Computed values

According to HSE, a tantalum-for-zinc substitution (Ta$_\text{Zn}$) in zincblende ZnTe (remark: spin-orbit coupling matters here, and is left out; less sure for a partly filled d or f shell) has a (0/1+) defect level above the top of the valence band of 1.63 eV, a (0/1+) defect level below the bottom of the conduction band of 0.69 eV, a (1−/0) defect level above the top of the valence band of 2.03 eV and a (1−/0) defect level below the bottom of the conduction band of 0.30 eV.
At the rev-vdW-DF2 level, substitutional Al on the Sn site in freestanding 1T-SnS$_2$ monolayer (remark: such values missed their lab check) shows a (1+/2+) defect level above the top of the valence band of -0.40 eV, a (1+/2+) defect level below the bottom of the conduction band of 1.88 eV, a position of the +2/+1 defect transition level relative to E$_{vac}$ of -7.34 eV, a (1−/1+) defect level above the top of the valence band of 0.53 eV, a (1−/1+) defect level below the bottom of the conduction band of 0.95 eV and a position of the +1/-1 defect transition level relative to E$_{vac}$ of -6.42 eV.
At the HSE level, a-In-Ga-Zn-O (In:Ga:Zn = 2:1:2) containing an O_i defect (peroxide-type site, coordination in charge state 0: O_a (Zn 1.95 Å, In 2.14 Å), O_b (In 2.17 Å, In 2.34 Å)) (remark: a learned potential made the glass; not checked against measurements, and a related check on crystals missed; one site in one model) shows a (2−/0) defect level above the top of the valence band of 1.81 eV.
At the r²SCAN+rVV10 on r²SCAN geometries level, interstitial Ge in a-SiCN:H with 39 at.% H (mean of per-cell minimum-energy sites) (remark: not checked against measurements; the glass is a bond-switching model) shows a (0/2+) defect level above the top of the valence band of 0.66 eV.
According to r²SCAN, the oxygen interstitial complexed with an oxygen-for-nitrogen substitution (O$_\text{i}$–O$_\text{N}$) in β-Si$_3$N$_4$ (P6$_3$/m) (lowest-energy configuration for each charge state) (remark: not checked against measurements) has a (1−/0) defect level above the top of the valence band of 0.75 eV, a d(E$_T$ − E$_V$)/dp, 0/-1 level of -6 meV/GPa and a pressure dependence of the (0/-1) level depth below E$_C$, d(E$_C$ − E$_T$)/dP of 21 meV/GPa.
According to DD-r²SCAN, the ruthenium interstitial (Ru$_\text{i}$) in α-Al$_2$O$_3$ (total spin moment of 0 μB in the +2 charge state and 1 μB in the +1 charge state) has a (1+/2+) defect level above the top of the valence band of 6.40 eV and a (1+/2+) defect level below the bottom of the conduction band of 3.75 eV.
According to r²SCAN+rVV10 with HSE06 band edges, a hydrogen-for-phosphorus substitution (H$_\text{P}$) in ZB InP has a (0/2+) defect level above the top of the valence band of 0.58 eV and a (0/2+) defect level below the bottom of the conduction band of 0.83 eV.
According to HSE, an oxygen–indium divacancy (V$_\text{O}$–V$_\text{In}$) in InGaZnO$_4$ (P2/m) (In and O sites in an ordered cation arrangement, the In site with 6 O neighbours (mean distance 2.19 Å), the O site with 3 In + 1 Zn (mean distance 2.12 Å), net moment of 1 μB in charge state +2 and 2 μB in charge state +1, taking the metastable configuration of charge state +1) (remark: one charge is never the lowest (negative U)) has a (1+/2+) defect level above the top of the valence band of 3.01 eV and a (1+/2+) defect level below the bottom of the conduction band of 0.01 eV.
At the r²SCAN level, an excess Be atom in non-crystalline Al$_2$O$_3$ (mean of per-cell minimum-energy sites) (remark: not checked against measurements; a learned potential made the glass; a charge between them is left out, as it didn't stay on the guest) shows a (0/2+) defect level above the top of the valence band of 3.57 eV.
At the r²SCAN with HSE06 band edges level, the molybdenum interstitial (Mo$_\text{i}$) in YAG (Y$_3$Al$_5$O$_{12}$) (remark: a lower state may be missing; less sure for a partly filled d or f shell; the host's gap may be too narrow) shows a (1+/2+) defect level above the top of the valence band of 4.67 eV, a (1+/2+) defect level below the bottom of the conduction band of 1.59 eV, a (0/1+) defect level above the top of the valence band of 4.97 eV and a (0/1+) defect level below the bottom of the conduction band of 1.28 eV.
According to r²SCAN+rVV10, freestanding 2H-WS$_2$ (monolayer, 4% biaxial tensile strain) with one S interstitial inside the sheet (remark: the same atoms are lower as another defect; such values missed their lab check) has a (0/1+) defect level above the top of the valence band of -0.16 eV, a (0/1+) defect level below the bottom of the conduction band of 1.18 eV and a position of the +1/0 defect transition level relative to E$_{vac}$ of -5.85 eV.
At the G0W0@r²SCAN + r²SCAN relaxation energies level, a platinum-for-silicon substitution (Pt$_\text{Si}$) in α-quartz SiO$_2$ (P3$_2$21) (remark: spin-orbit coupling matters here, and is left out; less sure for a partly filled d or f shell; a charge may not be stable; an unsure finite-size correction; the carriers may be the host's own; the host's gap may be too narrow; a doubtful quasiparticle; not converged with the cell's size; not checked against measurements) shows a (1+/2+) defect level above the top of the valence band of 0.56 eV.
At the HSE level, Fe_Mo point defect in suspended monolayer 2H-MoTe$_2$ (remark: the defect holds the carrier little better than the perfect sheet does; such values missed their lab check) shows a (2−/1−) defect level above the top of the valence band of 1.77 eV, a (2−/1−) defect level below the bottom of the conduction band of -0.20 eV and a position of the -1/-2 defect transition level relative to E$_{vac}$ of -3.45 eV.
According to HISS, a rhenium-for-hafnium substitution (Re$_\text{Hf}$) in monoclinic HfO$_2$ (P2$_1$/c) (net magnetization 0 μB (q = -3), 1 μB (q = -4), metastable geometry for q = -3) (remark: one charge is never the lowest (negative U); a lower electronic state was found; this method missed its lab check) has a (4−/3−) defect level above the top of the valence band of 5.00 eV and a (4−/3−) defect level below the bottom of the conduction band of 1.58 eV.
According to G0W0@r²SCAN + r²SCAN relaxation energies, an arsenic-for-oxygen substitution (As$_\text{O}$) in B-Ta$_2$O$_5$ (8f Wyckoff site, 2 Ta neighbours, mean distance 1.92 Å) (remark: an unsure finite-size correction; the host's gap is unsure; not converged with the cell's size; not checked against measurements) has a (3+/5+) defect level above the top of the valence band of 2.83 eV.
At the HSE level, indium ad-atom on a single freestanding sheet of 2H-phase MoS$_2$ (remark: depends on the cell's size; such values missed their lab check) shows a (0/1+) defect level above the top of the valence band of 1.72 eV, a (0/1+) defect level below the bottom of the conduction band of 0.51 eV and a position of the +1/0 defect transition level relative to E$_{vac}$ of -4.66 eV.